First-principles data

Co3Pd5 in P4/mmm | MEAM (force field) (remark: without LO-TO splitting) | maximum zone-center phonon frequency (no LO-TO splitting): 322 cm-1
dimorphite (As4S3) in Pnma, +1% biaxial strain in the (001) plane, other dimensions held | HSE06+D3 | theoretical minimum direct band gap: 3.012 eV | strain energy E_s: 0.149 meV atom⁻¹ | average in-plane normal stress (+ tensile, − compressive): 0.123 GPa
monoclinic Pb4AtI7 in Cm | LDA | theoretical electronic band gap: 1.87 eV
CsNa2TaSe3O in Cm | HSE06 | average distance from the O site to its first coordination shell: 1.788 Å
orthorhombic Al3S4 in Cmmm | PBEsol | mean atomic volume: 17.3 Å^3/atom
monoclinic CuPt2Co3 in C2/m, -0.75% biaxial strain in the (001) plane | r2SCAN | longest Pt–X distance (X = first-shell neighbor): 2.813 Å | strain along the (001) plane normal: 0.841 %
Cd5Mg2Te7 in R3m | HSE06 | enthalpy of formation: -0.71 eV/atom
orthorhombic Pd3Ni3V2 in Fmmm, on the lattice of V2Pd3Au3 | PBEsol | net magnetization: 0.30 μB per atom
rhombohedral AlCo3Ag3 in R3m, spins ferromagnetic | PBEsol (remark: doubtful) | net magnetization: 0.50 μB per atom
tetragonal Ga3AgFe2 in P4/mmm, spins alternating (100) planes | PBEsol | theoretical density: 9.038 g/cm3 | average nearest-neighbor distance ⟨d_NN⟩: 2.514 Å
tetragonal WHf4N4 in I4/m, +3.6% biaxial strain in the (100) plane, other dimensions held | OFR2 | N(E) within ~0.2 eV of E_F: 0.201 states/eV per atom
trigonal GeP in P-3m1 | rev-vdW-DF2 | elastic tensor component C44: 31.68 GPa | polycrystalline Poisson's ratio ν (Hill average): 0.203